When the (001) silver diphosphide surface (space group P2$_{1}$/c) (14.2 Å thick film) is calculated with HSE06@PBE (remark: doubtful: the step to a band edge, which was taken from another method's bands, may not hold here), the computed band gap is 0.51 eV.